optPBE-vdW gives the ZrCuGeAs (100) surface in P4/nmm (5.5 Å film) (remark: doubtful: it includes the strain energy of another functional's geometry) a surface energy of 1.59 J/m².
r2SCAN+rVV10 gives a neutral S-site vacancy (site 2 of 4) in PbSn3S4 in Pm (32-atom cell, from the pure elements) a defect formation energy of 2.36 eV.
DFT (PBEsol) predicts that Li2YLuF8 in I-4 has a static permittivity of 8.1.
HSE06 hybrid DFT gives a neutral Sc-site vacancy in ScRh3B4 in P6_3/m (32-atom cell, from the pure elements) (remark: doubtful: it includes the strain energy of another functional's geometry) a defect formation energy of 5.05 eV.
HSE06 hybrid DFT predicts that a thin film exposing the (100) face of YZnSn2 (about 9 Å thick, with Ge for the outermost Sn) has a work function of 3.86 eV.
vdW-DF2 predicts that HgZn3SeTe3 in R3m has an energy of formation of -0.40 eV per atom.
r2SCAN meta-GGA gives the (001) surface of PdCuSn in I4/mmm (20.3 Å film) a mean distance to the nearest neighbour of 2.662 Å, a distance between the film's outermost nuclei of 17.60 Å and a shortest distance between two atoms of 2.620 Å.
AM05 predicts that CaLa4N4 in I4/m has a density of states within about 0.2 eV of the Fermi level of 0.569 states/eV per atom.